When free-standing 1T-HfS2 monolayer with F at the S site is calculated with rev-vdW-DF2 (remark: a shallow level, mostly set by the cell's size; depends on the cell's size; such values missed their lab check), the transition level ε(+1/0) measured from the VBM is 1.02 eV, the transition level ε(+1/0) measured down from the CBM is 0.20 eV and the Fermi-level position of the +1/0 charge-state transition, with the vacuum level as zero is -5.50 eV.
We ran CCSD(T)//PBE0-D3(BJ) on the gas-phase reaction Pb(NMe2)2 → Pb(NMe2) + NMe2 (remark: not checked against measurements) and found that its bond-breaking enthalpy at 298 K is 195.2 kJ/mol.
We ran transition-state theory with Eckart tunneling on PW6B95-D3(BJ)//ωB97X-D3(BJ) on the gas-phase reaction HCl + cyclo[CH2SiH2CH2SiH2] → CH3SiH2CH2SiH2Cl (second reactant: a molecular model of a carbosilane ring of two Si; surface modeled: a low-k organosilicate) (remark: not checked against measurements) and found that its base-10 logarithm of the limiting high-pressure rate constant k_∞ in cm³ molecule⁻¹ s⁻¹ at 100 °C is -28.0, its base-10 logarithm of the limiting high-pressure rate constant k_∞ in cm³ molecule⁻¹ s⁻¹ at 200 °C is -24.7, its base-10 logarithm of the limiting high-pressure rate constant k_∞ in cm³ molecule⁻¹ s⁻¹ at 300 °C is -22.6 and its base-10 logarithm of the limiting high-pressure rate constant k_∞ in cm³ molecule⁻¹ s⁻¹ at 400 °C is -21.0.
When an O atom (neighbours Ga at 1.82 Å (which has 4 O), In at 2.02 Å (5 O), Zn at 2.05 Å (4 O); 2.55 Å from the defect) at interstitial H (charge -1; as H on metal; nearest metals Zn at 1.7 Å, In at 2.0 Å, Zn at 2.1 Å, Ga at 2.7 Å and Ga at 3.4 Å) in a-InGaZnO4 obtained at a quenching rate of 270 K ps⁻¹ is calculated with LAK on r²SCAN geometries (remark: such values missed their lab check; a learned potential made the glass; usually not the lowest form at this charge), the ¹⁷O NMR quadrupolar coupling parameter C_Q is 5.32 MHz and the quadrupolar asymmetry is 0.24.
When gaseous GeF(NH2)⁻ (doublet, anion of: amidofluorogermanium) is calculated with ωB97X-D3(BJ), the interatomic distance d(Ge-F) is 1.873 Å, the interatomic distance d(Ge-N) is 1.935 Å and the fluorine–germanium–nitrogen angle is 97 deg.
We ran r²SCAN+rVV10 on wurtzite AlN with 50% Sc on the cation sublattice (stress-free, one quasi-random Al24Sc24N48 cell) and found that its mean atomic charge of Al from Bader analysis is 2.49 e, its mean atomic charge of Sc from Bader analysis is 1.88 e and its mean atomic charge of N from Bader analysis is -2.19 e.
We ran DFT-r2SCAN on a Si dangling bond bonded to two C atoms and one N atom near the interface between nitrided SiO2 and 4H-SiC(11-20) (0.6 Å into the 4H-SiC from interface 1, total charge 0, reaction: Si• + H2O → Si-OH + H) (remark: one path at one site in one model; an end point may not be fully relaxed; more than one step, with one saddle converged; not checked against measurements) and found that its transition-state energy, E_TS, with the bare neutral dangling bond and H2O in the gas phase as the energy zero is 0.87 eV.
We ran transition-state theory on HSE06-D3(BJ)//r²SCAN+rVV10 on bis(cyclopentadienyl)dihydridomolybdenum adsorbed on SiOCH, modeled as methylated amorphous SiO2 with 2.8 Si-CH3 and 1.4 OH per nm² (1.45 nm² cell) (remark: not checked against measurements; one patch of a glass that a learned potential made; the slab may have a lower form) and found that its Arrhenius activation energy for molecular desorption (250 °C) is 0.89 eV, its log10 of the molecular desorption rate constant in s⁻¹ at 150 °C is 6.6, its log10 of the molecular desorption rate constant in s⁻¹ at 250 °C is 8.6, its log10 of the molecular desorption rate constant in s⁻¹ at 350 °C is 10.0 and its log10 of the molecular desorption rate constant in s⁻¹ at 450 °C is 10.9.
We ran harmonic transition-state theory on rev-vdW-DF2 on the reaction Ru(C6H6)(chd)* → Ru(cyclo[CH2CHCHCHCHCH])(C6H6)* + H* on Ru(0001) (chd: 1,3-cyclohexadiene) (remark: this method missed its lab check on barriers) and found that its log10 of the rate constant of the forward reaction in s⁻¹ at 200 °C is 0.7, its log10 of the rate constant of the forward reaction in s⁻¹ at 300 °C is 2.8, its log10 of the rate constant of the forward reaction in s⁻¹ at 400 °C is 4.2, its log10 of the reverse rate constant in s⁻¹ at 300 °C, per site at unit coverages is -20.2 and its common logarithm of the reaction probability per molecule striking the surface from the gas at 300 °C is -0.1.
When 1,5-cyclooctadiene adsorbed on hydroxylated α-Al2O3(0001), with 15.3 bridging OH per nm² (coverage 0.73 per nm², intact) is calculated with r²SCAN+rVV10, the shortest nonbonded C···H distance between adsorbate C and surface H is 2.24 Å.
We ran DFT-r2SCAN on an O vacancy near the interface of amorphous HfO2 on amorphous InGaZnO4 (3.7 Å into the amorphous HfO2 from interface 1, at a site bonded to 4 Hf) (remark: one site in one model; shallow levels aren't counted; a lower structure may be missing) and found that its Fermi-level-independent charge state in the band gap of amorphous InGaZnO4 is 2 e.
When an O atom (bonded to 3 Ga; 3.69 Å from the defect) at interstitial H (charge -1; as a hydroxyl; nearest metals Ga at 2.6 Å, Ga at 2.6 Å, In at 2.8 Å, Ga at 3.1 Å and Ga at 3.1 Å) in amorphous indium gallium oxide with an atomic In:Ga ratio of 1:5 is calculated with DFT-r2SCAN (remark: not checked against measurements; a learned potential made the glass; metals trap two of the electrons, and in HSE06 such forms are almost never as stable as charge +1; without the cell's charged background, about 0.2 eV higher per unit of positive charge; with the core hole its sign may differ), the initial-state O 1s binding energy relative to the average for oxygen in the defect-free film is 0.46 eV and the initial-state O 1s core-level binding energy shift relative to the same atom in the defect-free structure is 0.12 eV.
When gaseous SiOFBr (name: bromofluorooxosilicon) is calculated with binary-encounter-Bethe (BEB) theory on Hartree-Fock orbitals with an ωB97M-V threshold (remark: not checked against measurements), the total cross section for ionization by electron impact at 100 eV is 7.88 Å², the total cross section for ionization by electron impact at 200 eV is 6.52 Å², the total cross section for ionization by electron impact at 500 eV is 3.96 Å² and the total cross section for ionization by electron impact at 1000 eV is 2.43 Å².
When the reaction of adsorbed Zn(C2H5) with adsorbed MoO2F2 to form adsorbed Zn(C2H5)F and MoO2F on Mo(110) is calculated with harmonic transition-state theory on optB88-vdW//rev-vdW-DF2 (remark: the same calculation in rev-vdW-DF2 missed its lab check on barriers; only an estimate, as no saddle converged), the base-10 logarithm of the per-site forward rate constant in s⁻¹ at 200 °C and unit coverages is 8.6, the base-10 logarithm of the per-site forward rate constant in s⁻¹ at 300 °C and unit coverages is 9.4, the base-10 logarithm of the per-site forward rate constant in s⁻¹ at 400 °C and unit coverages is 10.0 and the log10 of the reverse rate constant in s⁻¹ at 300 °C, per site at unit coverages is 11.4.
We ran HSE06 (partly with r²SCAN force constants) + T-matrix and Boltzmann transport on arsenic substituting for aluminum in w-AlN (charge -2, As relaxed off the site, no free-carrier scattering, averaged over directions) (remark: the same calculation in r2SCAN missed its lab check on dopants that give free carriers; the defect's scattering is probably a little low; from a small supercell, whose images affect the defect strongly) and found that its lattice contribution to the thermal conductivity at 300 K with 1 × 10¹⁷ defects per cm³ is 338 W/mK, its κ_L at 300 K with 1 × 10¹⁸ defects/cm³ is 319 W/mK, its lattice thermal conductivity at 300 K for a defect concentration of 1 × 10¹⁹ cm⁻³ is 229 W/mK and its lattice thermal conductivity (LTC) with 1 × 10^20 defects/cm^3 at T = 300 K is 92.2 W/mK.
We ran LAK on r²SCAN geometries on an O atom (bonded to 1 In and 3 Zn; 3.01 Å from the defect) at an O vacancy (charge 0; the missing O was bonded to 1 In and 3 Zn; nearest metals In at 1.7 Å, Zn at 1.8 Å, Zn at 1.9 Å, Zn at 2.3 Å and Zn at 3.4 Å) in amorphous indium zinc oxide with an atomic In:Zn ratio of 1:3 (remark: such values missed their lab check; a learned potential made the glass) and found that its ¹⁷O NMR quadrupolar coupling parameter C_Q is -2.14 MHz.
When an O atom (bonded to 1 In and 3 Ga; 3.87 Å from the defect) at an O vacancy holding two H (charge 0; as two H on metals; the missing O was bonded to 1 In and 2 Ga; nearest metals Ga at 1.9 Å, In at 2.4 Å, In at 3.1 Å, Ga at 3.3 Å and Ga at 3.4 Å) in amorphous indium gallium oxide with an atomic In:Ga ratio of 1:2 is calculated with LAK on r²SCAN geometries (remark: such values missed their lab check; a learned potential made the glass; includes a lasting rearrangement of the glass), the ¹⁷O NMR quadrupolar coupling parameter C_Q is -2.93 MHz.
When SiH3(NSi2H6) adsorbed on a full inhibitor layer of aniline (bound by aniline → C6H6N* + ½ H2; 2.0 per nm²), less one molecule per cell, on bare W(110) (1.48 nm² cell) is calculated with transition-state theory on rev-vdW-DF2//r²SCAN+rVV10 (remark: not checked against measurements; with estimated vibrations), the Arrhenius activation energy for molecular desorption (250 °C) is 5.54 eV, the log10 of the molecular desorption rate constant in s⁻¹ at 150 °C is -44.4, the log10 of the molecular desorption rate constant in s⁻¹ at 250 °C is -31.8 and the log10 of the molecular desorption rate constant in s⁻¹ at 350 °C is -23.2.
When the loss of one H atom from adsorbed CH2NH2 to the Hf/N-terminated HfN(100) surface, leaving CHNH2* and H* is calculated with harmonic transition-state theory on RPBE//rev-vdW-DF2 (remark: the program warned about an electronic state), the log10 of the rate constant of the forward reaction in s⁻¹ at 200 °C is -0.6, the log10 of the rate constant of the forward reaction in s⁻¹ at 300 °C is 1.9, the log10 of the rate constant of the forward reaction in s⁻¹ at 400 °C is 3.7 and the log10 of the reverse rate constant in s⁻¹ at 300 °C, per site at unit coverages is 10.3.
When the formation of [TaF2(OH)4]⁻ and H2O from [TaF(OH)5]⁻ and HF in aqueous media is calculated with ωB97M-V/C-PCM//B3LYP-D4 with no outer waters (remark: not checked against measurements, and ωB97M-V/SMD's mean absolute error on binding constants is 8.1 log units), the log K_eq at 25 °C is 10.4.
We ran LAK on r²SCAN geometries on diamond (Fd-3m) with B on 1.56% of the C sites (2.8×10²¹ cm⁻³) (periodic array of neutral dopants, at the undoped r2SCAN lattice, no spin-orbit coupling) (remark: not checked against measurements) and found that its hole–dopant coupling strength (RMS matrix element × cell volume, Δk = 0.88 Å⁻¹, 0.72 eV from the VBM) is 3 eV Å³.
We ran HSE06 on r²SCAN geometries on an In atom (bonded to 6 O; 3.00 Å from the defect) at an O vacancy holding two H (charge +2; as one H on metal and a hydroxyl; the missing O was bonded to 1 In and 2 Zn; nearest metals Zn at 1.9 Å, In at 2.2 Å, Zn at 2.4 Å, In at 3.1 Å and Zn at 3.6 Å) in amorphous indium gallium zinc oxide with an atomic ratio of In:Ga:Zn = 2:1:3 (remark: such values missed their lab check, which had only other elements; a learned potential made the glass) and found that its nuclear quadrupole interaction constant C_Q(¹¹⁵In) is -107 MHz.
We ran rev-vdW-DF2 on Ta(CH3)2Cl2 adsorbed on (10-11)-oriented ε-TaN terminated by nitrogen atoms (remark: some starts fell apart, so it may be short-lived) and found that its adsorbate net charge from Bader charge analysis is -0.28 e, its adsorption-induced work function change at a coverage of one adsorbate per 1.12 nm² is 0.18 eV and its highest harmonic vibrational frequency of the adsorbate is 3034 cm-1.
When Sc on Ga's site next to a vacancy of N in wurtzite GaN in P63mc (net spin 1 μB at charge 0 and 2 μB at charge -1) is calculated with HSE06 + one-dimensional multiphonon theory (remark: the spin is unsure; such values missed their lab check badly, and real capture can be far faster), the electron-capture cross section of the 0 charge state at 300 K, direct multiphonon process is 1.8e-18 cm², the electron-capture cross section of the 0 charge state at 150 K, direct multiphonon process is 3.9e-19 cm², the electron-capture cross section of the 0 charge state at 450 K, direct multiphonon process is 3.6e-18 cm², the electron trapping coefficient at 300 K via direct multiphonon emission, trap charge state 0 prior to capture is 4.8e-11 cm³/s and the activation energy of the electron capture cross-section near 300 K, charge state 0 is 0.05 eV.